Calculated properties

clean Ru(0001) surface, band of the symmetric Ti-Cl stretch of Cl bonded to Ru and Ti (mixed with the Ru-Cl stretch of Cl bonded to Ru and Ti; one mode per cell) at the reacting site before the step TiCl3* → TiCl2* + Cl* (earlier: TiCl4 dissociates at its bond to Cl), 1.0 nm² supercell
functional: DFT (PBEsol)
mean length of the stretching bonds: 2.309 Å

F-doped rutile GeO2 (P42/mnm) with 2.08% of the O sites substituted (1.5×10²¹ cm⁻³), non-SOC calculation, ordered array of neutral impurities, host at its undoped r2SCAN lattice constants
functional: LAK on r2SCAN geometries
remark: not checked against measurements
number of free electrons per dopant: 1

Si0.5Ge0.5(100)-(2×1), with one H on each dimer atom, etch step (*GeH)(*Si)2SiH + F2(g) → (*GeH)(*Si)SiHF + *SiF (F2 breaking the Si-Si back bond), at the Si that starts bonded to H at 1.49, Si at 2.35, Si at 2.36 and Ge at 2.46 Å, whose 2.36 Å bond breaks, 1.22 nm² cell
functional: r2SCAN+rVV10
remark: one random arrangement of the alloy
length of the new Si-F bond in the product (shorter of two): 1.60 Å
length of the new Si-F bond in the product (longer of two): 1.63 Å

Si3H8 adsorbed on Si-terminated tetragonal MoSi2(112) precovered with 4.0 PF3 per nm², 1.24 nm² cell
functional: rev-vdW-DF2
remark: the surface itself rearranges; the layer rearranges into a lower form than its reference; an adsorbed state may be short-lived; the layer has a lower arrangement that the search missed; the search may have missed a lower arrangement of the layer
net Bader charge on the adsorbate: 0.10 e
work function change on adsorption: -0.47 eV
highest harmonic wavenumber of the adsorbate: 2199 cm-1

HNMe2 adsorbed on fluorinated α-Al2O3(1-102), with 8.2 terminal F and 8.2 bridging F per nm², non-dissociative adsorption, θ = 0.82 nm⁻²
functional: ωB97M-V//r2SCAN+rVV10
remark: not checked against measurements; the surface is metastable, as it has a lower form; a bond of the surface opens
adsorption energy (negative if bound): -2.28 eV

non-crystalline ZnSnO3, reaction Sn-O + HF → Sn-F + H-O of one molecule with one Sn-O bond, lowest located in a site search for this bond type
functional: r2SCAN+rVV10
remark: barely checked against measurements; a learned potential made the glass; probably about 0.2 eV too low, to judge by coupled cluster on molecules; the search is unsure in glasses with a metal; the molecule may have easier ways to react; the attacked bond doesn't fully break; the energy may include a settling of the glass
transition-state energy (relative to the free gas and the empty glass): -0.12 eV

diamond cubic Si in #227, Au_Si-Sb_Si associate, charge +1, spin 1/2, about Cs symmetry, nucleus: Si with 4 Si at 2.35 to 2.37 Å, 6.07 Å from the atom with the most spin, mean of 2 alike
functional: HSE06 hybrid DFT
remark: the ground state is unsure
net spin on the atom (in its Voronoi cell): 0.033 electrons
net s spin on the atom (in its PAW sphere): 0.002 electrons
net p spin on the atom (in its PAW sphere): 0.013 electrons
net d spin on the atom (in its PAW sphere): 0.002 electrons

amorphous In-Zn oxide (In:Zn = 1:5), In atom (bonded to 5 O; 2.74 Å from the defect) at interstitial H (charge +1; as a hydroxyl; nearest metals Zn at 2.2 Å, Zn at 2.4 Å, Zn at 2.4 Å, Zn at 2.7 Å and In at 2.7 Å)
functional: LAK on r2SCAN geometries
remark: such values missed their lab check, which had only other elements; a learned potential made the glass; includes a lasting rearrangement of the glass
quadrupole coupling C_Q of ¹¹⁵In: -224 MHz

aqueous-phase Si–N bond cleavage by H2O in the silicon nitride model cluster Si(OH)3-NHSiH3, in water alone, 1 additional explicit solvent water, associative mechanism
functional: ωB97M-V/SMD//B3LYP-D4
remark: this method missed its lab check; ωB97M-V's Si-N barriers are far below those from measured etch rates
gas-phase electronic part of the Gibbs energy barrier at 25 °C: 53.2 kJ/mol
continuum solvation part of the Gibbs energy barrier at 25 °C: -5.2 kJ/mol
zero-point part of the Gibbs energy barrier at 25 °C: 6.2 kJ/mol
thermal enthalpy part of the Gibbs energy barrier at 25 °C: -7.7 kJ/mol
entropic (-TΔS) part of the Gibbs energy barrier at 25 °C: 52.2 kJ/mol

amorphous phase of In-Ga-Zn-O with 1:2:1 cation stoichiometry, O atom (bonded to 1 In, 1 Ga and 1 Zn; 2.70 Å from the defect) at an O vacancy (charge +2; the missing O was bonded to 1 In and 2 Ga; nearest metals In at 2.4 Å, Ga at 2.4 Å, Zn at 2.7 Å, Zn at 2.8 Å and Zn at 3.0 Å)
functional: LAK on r2SCAN geometries
remark: such values missed their lab check; a learned potential made the glass
quadrupole coupling C_Q of ¹⁷O: 4.52 MHz

polar Pca2₁ phase of Hf0.5Zr0.5O2 with 12.5 cat.% Ce, (001) film, -2% epitaxial strain, one Hf14Zr14Ce4O64 SQS supercell
functional: DFT (PBEsol)
remark: not checked against measurements
calculated band gap (counting any defect levels): 2.11 eV

CCHC(O)O adsorbed on the Pt(111) surface
functional: rev-vdW-DF2
net Bader charge on the adsorbate: -0.58 e
work function change on adsorption (one adsorbate per 1.29 nm²): 0.51 eV
highest harmonic wavenumber of the adsorbate: 3055 cm-1

reaction Rh(acac)(cod)* → Rh(cyclo[CH2CH2CHCHCH2CHCHCH])(acac)* + H* on Rh(211) precovered with 5.6 CH3 per nm², 1.78 nm² cell, acac: acetylacetonate, cod: 1,5-cyclooctadiene
functional: rev-vdW-DF2
C-H distance in the transition state (breaking bond): 1.55 Å
magnitude of the transition state's imaginary frequency (rigid slab): 866 cm-1
net Bader charge on the adsorbate in the transition state: -0.36 e
zero-point correction to the forward barrier: -0.14 eV

gas-phase dissociative electron attachment e⁻ + MnCp(CO)2(PF3) → MnCp(CO)(PF3)⁻ + CO
functional: PBE0-D3(BJ)//ωB97X-D3(BJ)
remark: not checked against measurements; the double hybrid and the other functionals disagree
thermochemical threshold energy at 0 K: 0.61 eV

amorphous ternary oxide containing indium and gallium in a mole ratio of 1 to 5, O atom (neighbours Ga at 1.88 Å (which has 4 O), Ga at 2.04 Å (4 O), Ga at 2.04 Å (4 O), In at 2.19 Å (6 O); 2.34 Å from the defect) at interstitial H (charge -1; as H on metal; nearest metals Ga at 1.6 Å, Ga at 1.9 Å, Ga at 2.6 Å, Ga at 2.9 Å and Ga at 3.0 Å)
functional: r2SCAN ΔSCF
remark: not checked against measurements; a learned potential made the glass; usually not the lowest form at this charge; without the cell's charged background, about 0.2 eV higher per unit of positive charge
core-level O 1s binding-energy shift (relative to its element's mean in the defect-free film): 0.23 eV

free-standing Hf0.5Zr0.5O2 slab (parent phase: polar orthorhombic Pca21, orientation: (100), cation layers: 6), polar axis c, Hf and Zr in alternate planes, 1×2 cell, bare, doped with 1 Y for Hf and 1 interstitial H per 51 Å² cell, dopants in the second cation layer at the face with the lower vacuum level before doping
functional: PBEsol on r2SCAN+rVV10 geometries
remark: the same calculation in r2SCAN+rVV10 missed its lab check; includes a move of the H to the surface; the doped film is only metastable with the dopants in the middle
segregation energy from the film's middle (negative if favorable): -1.045 eV per Y